Calculated properties

zinc-blende InP [F-43m] (+0.75% uniaxial strain along [001]) was studied in LDA, where its energy relative to the unstrained cell equals 0.254 meV/atom and its uniaxial stress, positive in tension equals 0.464 GPa.
wurtzite GaN ((0001) biaxial strain, ε = -3%) was studied in SCAN, where its energy relative to the unstrained cell equals 30.27 meV/atom and its mean in-plane stress, positive in tension equals -15.23 GPa.
Within r2SCAN, rock-salt CaTe [Fm-3m, cubic] ((001) biaxial strain, ε = +2%) is found to have an energy relative to the unstrained cell of 7.314 meV/atom and a mean in-plane stress, positive in tension of 1.767 GPa.
delta-TiN (-2% axial strain in the [111] direction) was studied in GFN1-xTB (tight binding), where its energy relative to the unstrained cell equals 2.944 meV/atom and its uniaxial stress, positive in tension equals -5.513 GPa.
Within PET-MAD-S 1.6 (machine-learned potential), Ca2ZnN2 [I4/mmm] (+0.8% biaxial strain in the (001) plane) is found to have an energy relative to the unstrained cell of 1.075 meV/atom and a mean in-plane stress, positive in tension of 1.324 GPa.
Within MACE-MPA-0+D3(BJ) (machine-learned potential), GaBPSb [P3m1, trigonal] (+4.5% biaxial strain in (0001), no Poisson relaxation) is found to have an energy relative to the unstrained cell of 45.59 meV/atom and a mean in-plane stress, positive in tension of 7.211 GPa.
Within r2SCAN, cubic KTaO3 ((001) biaxial strain, ε = -1%) is found to have an energy relative to the unstrained cell of 4.527 meV/atom and a mean in-plane stress, positive in tension of -5.463 GPa.
cubic ZnSe ((001) biaxial strain, ε = -2%) was studied in AM05, where its energy relative to the unstrained cell equals 4.083 meV/atom and its mean in-plane stress, positive in tension equals -1.467 GPa.
CuAu-ordered InGaP2 [P-4m2] (-1.5% biaxial strain in the (001) plane) was studied in rev-vdW-DF2, where its energy relative to the unstrained cell equals 3.576 meV/atom and its mean in-plane stress, positive in tension equals -1.643 GPa.
K2Te (potassium telluride) [Fm-3m, cubic] ((001) biaxial strain, ε = +2%) was studied in PBE+D3, where its energy relative to the unstrained cell equals 2.273 meV/atom and its mean in-plane stress, positive in tension equals 0.443 GPa.
Within MACE-MPA-0+D3(BJ) (machine-learned potential), Al3BN2P2 [P-4m2, tetragonal] (+2.4% axial strain along [001] at fixed cross-section) is found to have an energy relative to the unstrained cell of 4.639 meV/atom and a uniaxial stress, positive in tension of 4.885 GPa.
ordered Ga0.5Al0.5N [P3m1, trigonal] (+2.4% biaxial strain in (0001), no Poisson relaxation) was studied in PBEsol, where its energy relative to the unstrained cell equals 17.82 meV/atom and its mean in-plane stress, positive in tension equals 10.66 GPa.
Cs2PbCl6 (cesium lead chloride) [Fm-3m, cubic] ((001) biaxial strain, ε = +1.2%) was studied in PET-MAD-S 1.6+D3(BJ) (machine-learned potential), where its energy relative to the unstrained cell equals 0.346 meV/atom and its mean in-plane stress, positive in tension equals 0.175 GPa.
Within GFN1-xTB (tight binding), cubic GaAs ((001) biaxial strain, ε = -1.5%) is found to have an energy relative to the unstrained cell of 2.859 meV/atom and a mean in-plane stress, positive in tension of -1.318 GPa.
Within r2SCAN, alpha-GeTe (-3% axial strain in the [1-100] direction) is found to have an energy relative to the unstrained cell of 5.464 meV/atom and a uniaxial stress, positive in tension of -2.038 GPa.
Within GFN1-xTB (tight binding), SiC [P3m1] (+1.5% biaxial strain in the (0001) plane, other dimensions held) is found to have an energy relative to the unstrained cell of 7.828 meV/atom and a mean in-plane stress, positive in tension of 7.024 GPa.
Within PBEsol, MgO (magnesium oxide) [Fm-3m, cubic] (+2% biaxial strain in (110), no Poisson relaxation) is found to have an energy relative to the unstrained cell of 8.667 meV/atom and a mean in-plane stress, positive in tension of 7.524 GPa.
Within PET-OMat-S (machine-learned potential), w-BN ((10-10) biaxial strain, ε = +1%) is found to have an energy relative to the unstrained cell of 3.539 meV/atom and a mean in-plane stress, positive in tension of 9.295 GPa.
Within EAM (force field), L11 PtCu (+3% axial strain in the [0001] direction) is found to have an energy relative to the unstrained cell of 7.235 meV/atom and a uniaxial stress, positive in tension of 6.146 GPa.
antifluorite Be2C (+0.8% axial strain in the [111] direction) was studied in optB86b-vdW, where its energy relative to the unstrained cell equals 0.591 meV/atom and its uniaxial stress, positive in tension equals 3.484 GPa.
Within LDA, zinc-blende ZnS [F-43m, cubic] ((001) biaxial strain, ε = +2.4%) is found to have an energy relative to the unstrained cell of 6.518 meV/atom and a mean in-plane stress, positive in tension of 2.280 GPa.
Within PBEsol, TiSiO4 [I-4m2, tetragonal] (-1.2% axial strain in the [110] direction) is found to have an energy relative to the unstrained cell of 1.130 meV/atom and a uniaxial stress, positive in tension of -2.814 GPa.
B1 LiCl (+3.6% biaxial strain in (001), no Poisson relaxation) was studied in PBE, where its energy relative to the unstrained cell equals 7.510 meV/atom and its mean in-plane stress, positive in tension equals 2.171 GPa.
white tin (Sn) ((001) biaxial strain, ε = +1.6%) was studied in GFN1-xTB (tight binding), where its energy relative to the unstrained cell equals 9.289 meV/atom and its mean in-plane stress, positive in tension equals 4.086 GPa.
B1 CaSe (+1.5% axial strain in the [001] direction) was studied in MACE-MPA-0+D3(BJ) (machine-learned potential), where its energy relative to the unstrained cell equals 1.969 meV/atom and its uniaxial stress, positive in tension equals 1.596 GPa.
Within PET-OMAD-S (machine-learned potential), rock-salt ScN (+2% axial strain along [001] at fixed cross-section) is found to have an energy relative to the unstrained cell of 5.240 meV/atom and a uniaxial stress, positive in tension of 7.261 GPa.
Li2CuSb (lithium copper antimonide) [F-43m, cubic] (-2% axial strain in the [111] direction) was studied in PET-OMat-S (machine-learned potential), where its energy relative to the unstrained cell equals 2.480 meV/atom and its uniaxial stress, positive in tension equals -2.579 GPa.
Within rev-vdW-DF2, C [R-3m, rhombohedral] (-4.5% biaxial strain in (0001), no Poisson relaxation) is found to have an energy relative to the unstrained cell of 157.3 meV/atom and a mean in-plane stress, positive in tension of -68.69 GPa.
HfPtSi (hafnium platinum silicide) [F-43m, cubic] ((111) biaxial strain, ε = -1.5%) was studied in rSCAN, where its energy relative to the unstrained cell equals 8.601 meV/atom and its mean in-plane stress, positive in tension equals -4.987 GPa.
Within PET-OMat-S (machine-learned potential), rock-salt NaCl [Fm-3m] (-0.8% uniaxial strain along [110]) is found to have an energy relative to the unstrained cell of 0.159 meV/atom and a uniaxial stress, positive in tension of -0.281 GPa.
wurtzite BP (+3% axial strain along [0001] at fixed cross-section) was studied in GFN1-xTB (tight binding), where its energy relative to the unstrained cell equals 13.17 meV/atom and its uniaxial stress, positive in tension equals 11.34 GPa.
hcp Sc [P63/mmc, hexagonal] (-4.5% axial strain along [0001] at fixed cross-section) was studied in PET-OMAD-S (machine-learned potential), where its energy relative to the unstrained cell equals 13.57 meV/atom and its uniaxial stress, positive in tension equals -4.684 GPa.